Computed values

Crystal & Space group & Case & Theory & E$_{ads}$(H) from an ML potential on its own relaxed geometry without DFT relaxation [eV] & E$_{ads}$ of CH$_3$ (MLIP energy and geometry, no DFT relaxation) [eV] & MLIP adsorption energy of H relative to that of CH$_3$ (MLIP-relaxed structure, no DFT relaxation) [eV] \\
\hline
FeSi2 & P4/mmm & (110) surface & learned potential, on a structure that it relaxed and DFT didn't & -0.50 & 0.29 & -0.79 \\